Simulation summary

| formula | case | method | remark | result |
|---|---|---|---|---|
| HCOOH* + O* → HCOO* + OH* on Ru(10-15) | - | harmonic transition-state theory on rev-vdW-DF2 | this method missed its lab check on barriers; the barrier may be too low, as DFT didn't follow the whole path | log10 of the forward rate constant in site⁻¹ s⁻¹ at 200 °C and unit coverages 9.6; log10 of the forward rate constant in site⁻¹ s⁻¹ at 300 °C and unit coverages 10.2; log10 of the forward rate constant in site⁻¹ s⁻¹ at 400 °C and unit coverages 10.6; common logarithm of the rate constant of the back reaction in s⁻¹ per site, at 300 °C and unit coverages 2.2 |
| decomposition of adsorbed Mo(CH$_{2}$CHCHCH$_{2}$)(CH$_{2}$CHCCH$_{2}$) to adsorbed Mo(CH$_{2}$CHCHCH$_{2}$) and adsorbed CH$_{2}$CHCCH$_{2}$ on the Mo(110) surface | - | harmonic transition-state theory on rev-vdW-DF2 | this method missed its lab check on barriers; the barrier may be far too high, as the path may not begin at the reactant's lowest pose | log10 k$_{fwd}$ (s⁻¹) at 200 °C 0.9; log10 k$_{fwd}$ (s⁻¹) at 300 °C 3.3; log10 k$_{fwd}$ (s⁻¹) at 400 °C 5.0; common logarithm of the rate constant of the back reaction in s⁻¹ per site, at 300 °C and unit coverages -0.1 |
| the reaction C2H5* + O* → C2H4* + OH* on Ir(211) | - | harmonic transition-state theory on optB88-vdW//rev-vdW-DF2 | the same calculation in rev-vdW-DF2 missed its lab check on barriers | log10 of the forward rate constant in site⁻¹ s⁻¹ at 200 °C and unit coverages -2.1; log10 of the forward rate constant in site⁻¹ s⁻¹ at 300 °C and unit coverages 0.5; log10 of the forward rate constant in site⁻¹ s⁻¹ at 400 °C and unit coverages 2.3; common logarithm of the rate constant of the back reaction in s⁻¹ per site, at 300 °C and unit coverages -2.7 |
| ligand dissociation step Rh(acac)2* → Rh(acac)* + acac* over Rh(211) | acac: acetylacetonate | harmonic transition-state theory on rev-vdW-DF2 | this method missed its lab check on barriers | log10 k$_{fwd}$ (s⁻¹) at 200 °C 8.5; log10 k$_{fwd}$ (s⁻¹) at 300 °C 9.3; log10 k$_{fwd}$ (s⁻¹) at 400 °C 9.9; common logarithm of the rate constant of the back reaction in s⁻¹ per site, at 300 °C and unit coverages 6.1 |